Compound & Symmetry & Case & Method & Result & experiment \\
\hline
ThSc$_8$Ge$_2$S$_8$ & P2/m & - & r2SCAN meta-GGA & theoretical density 4.28 g/cc; energy of cohesion 5.56 eV per atom; total density of states (TDOS) at E$_F$ 0.325 per eV per atom & - \\
CaB$_2$C$_2$ & I4/mcm & - & r2SCAN meta-GGA & theoretical density 2.70 g/cc; energy relative to competing phases -71 meV atom⁻¹; energy of cohesion 6.37 eV per atom & - \\
InSnS2Cl & Pnma & - & r2SCAN+rVV10 & theoretical density 4.40 g/cc; energy relative to competing phases 35 meV atom⁻¹; energy of cohesion 3.54 eV per atom & - \\
SnCaSr & Pnma & - & r2SCAN+rVV10 & theoretical density 3.96 g/cc; energy relative to competing phases -36 meV atom⁻¹; energy of cohesion 3.36 eV per atom & - \\
TeO3 & Fd-3m & - & r2SCAN meta-GGA & theoretical density 4.66 g/cc; energy relative to competing phases 27 meV atom⁻¹; energy of cohesion 3.61 eV per atom & TeO3 (R-3c): density 5.07 g/cm³ \\
MoW$_2$Fe$_2$O$_{12}$ & Pbcn & - & r2SCAN+U & theoretical density 4.48 g/cc; energy relative to competing phases 29 meV atom⁻¹ & - \\
Cu$_2$AgSbTe$_4$ & I-42m & - & r2SCAN+rVV10 & theoretical density 6.20 g/cc; energy relative to competing phases 43 meV atom⁻¹; energy of cohesion 3.08 eV per atom; total density of states (TDOS) at E$_F$ 0.12 per eV per atom & - \\
Nb$_9$Ir$_2$N$_8$ & R3m & - & DFT-LDA & theoretical density 10.40 g/cc; energy relative to competing phases 79 meV atom⁻¹; total density of states (TDOS) at E$_F$ 0.30 per eV per atom & - \\
Ti$_3$N$_4$ & C2/m & - & r2SCAN meta-GGA & theoretical density 4.46 g/cc; energy relative to competing phases 65 meV atom⁻¹; energy of cohesion 6.38 eV per atom & - \\
CoTaSi & F-43m & - & r2SCAN meta-GGA & theoretical density 10.18 g/cc; energy relative to competing phases 63 meV atom⁻¹; energy of cohesion 6.40 eV per atom & - \\
Nd2CuGa3 & Imm2 & - & r2SCAN meta-GGA & theoretical density 7.07 g/cc; energy relative to competing phases 17 meV atom⁻¹; total density of states (TDOS) at E$_F$ 0.68 per eV per atom & - \\
Ca23PbW7PoO48 & P-1 & - & r2SCAN meta-GGA & theoretical density 5.40 g/cc; energy relative to competing phases 27 meV atom⁻¹; energy of cohesion 5.97 eV per atom & - \\
AlNi$_2$KO$_6$ & P-31m & - & r2SCAN+U & theoretical density 3.57 g/cc; energy relative to competing phases 19 meV atom⁻¹ & - \\
InAuTe$_2$ & P-4m2 & - & r2SCAN+rVV10 & theoretical density 7.18 g/cc; energy relative to competing phases 46 meV atom⁻¹; energy of cohesion 3.10 eV per atom; total density of states (TDOS) at E$_F$ 0.01 per eV per atom & - \\
Ca$_4$O$_6$C & P-3 & - & r2SCAN meta-GGA & theoretical density 3.06 g/cc; energy of cohesion 5.54 eV per atom & - \\
TaCoPb$_2$O$_6$ & Fm-3m & - & r2SCAN meta-GGA & theoretical density 10.40 g/cc; energy relative to competing phases 94 meV atom⁻¹; energy of cohesion 5.42 eV per atom & - \\
LuZrSn & P4/nmm & - & r2SCAN meta-GGA & theoretical density 8.45 g/cc; energy relative to competing phases -25 meV atom⁻¹; energy of cohesion 5.07 eV per atom; total density of states (TDOS) at E$_F$ 0.49 per eV per atom & - \\
tetragonal GeO$_2$ & - & - & r2SCAN meta-GGA & theoretical density 6.22 g/cc; energy relative to competing phases -472 meV atom⁻¹; energy of cohesion 5.00 eV per atom & density 6.239 g/cm³ (tetragonal, 298 K), cohesive energy 340.9 kcal/mol, or 4.928 eV per atom (rutile) \\
TaHf$_2$NaN$_4$ & P6$_3$/mmc & - & r2SCAN meta-GGA & theoretical density 10.76 g/cc; energy relative to competing phases 33 meV atom⁻¹; energy of cohesion 6.67 eV per atom & - \\
NbZnBiO$_6$ & P-42$_1$m & - & r2SCAN meta-GGA & theoretical density 7.01 g/cc; energy relative to competing phases 88 meV atom⁻¹; energy of cohesion 4.84 eV per atom & - \\
Pd$_6$Mg$_6$Ca$_6$H & P-6 & nonmagnetic calculation & r2SCAN meta-GGA & theoretical density 4.22 g/cc; energy of cohesion 3.19 eV per atom; total density of states (TDOS) at E$_F$ 0.306 per eV per atom & - \\
In8SiAs7HS31 & P1 & no spin & r2SCAN+rVV10 & theoretical density 3.37 g/cc; energy of cohesion 3.35 eV per atom & - \\
Co$_7$Nb$_8$Ge$_8$ & F-43m & - & r2SCAN meta-GGA & theoretical density 8.09 g/cc; energy relative to competing phases 77 meV atom⁻¹; energy of cohesion 5.45 eV per atom; total density of states (TDOS) at E$_F$ 0.45 per eV per atom & - \\
Ga$_7$Mn$_5$Sc & Imm2 & - & r2SCAN meta-GGA & theoretical density 6.73 g/cc; energy relative to competing phases 78 meV atom⁻¹; energy of cohesion 3.33 eV per atom; total density of states (TDOS) at E$_F$ 0.52 per eV per atom & - \\
Ni$_{12}$Ti$_3$Sb & Im-3m & - & r2SCAN meta-GGA & theoretical density 8.61 g/cc; energy relative to competing phases 26 meV atom⁻¹; energy of cohesion 4.88 eV per atom; total density of states (TDOS) at E$_F$ 0.45 per eV per atom & - \\
Ga$_4$PtRbGe$_2$ & P4/mmm & - & r2SCAN+rVV10 & theoretical density 6.72 g/cc; energy relative to competing phases 42 meV atom⁻¹; energy of cohesion 3.70 eV per atom; total density of states (TDOS) at E$_F$ 0.30 per eV per atom & - \\
Al$_2$Ca$_5$Si$_2$N$_8$ & Pbcn & - & r2SCAN meta-GGA & theoretical density 3.21 g/cc; energy relative to competing phases -12 meV atom⁻¹; energy of cohesion 5.26 eV per atom & - \\
PtMg$_5$Ca$_{18}$O$_{24}$ & P1 & - & PBE0 & theoretical density 3.84 g/cc & - \\
NbSr$_2$O$_4$ & I4/mmm & - & r2SCAN+rVV10 & theoretical density 5.44 g/cc; energy relative to competing phases 22 meV atom⁻¹; energy of cohesion 6.25 eV per atom; total density of states (TDOS) at E$_F$ 0.23 per eV per atom & - \\
GaZn$_4$Ni$_4$LiGe$_2$ & Imma & - & r2SCAN+rVV10 & theoretical density 7.69 g/cc; energy relative to competing phases 48 meV atom⁻¹; energy of cohesion 3.51 eV per atom; total density of states (TDOS) at E$_F$ 0.34 per eV per atom & - \\
LiMg2Al2PTe4 & P21 & - & r2SCAN meta-GGA & theoretical density 3.72 g/cc; energy of cohesion 3.33 eV per atom & - \\
TcSn$_4$Hg$_3$Ag$_8$Te$_8$Se$_8$ & C2 & - & r2SCAN+rVV10 & theoretical density 6.36 g/cc; energy relative to competing phases 120 meV atom⁻¹; energy of cohesion 2.95 eV per atom & - \\